Computed values

Q: What does r²SCAN+rVV10 give for the neutral selenium vacancy (V_Se) in tetragonal Zn5Te4Se (I-4)?
A: The M_tot(with vacancy) − M_tot(pristine) is 0.00 μB.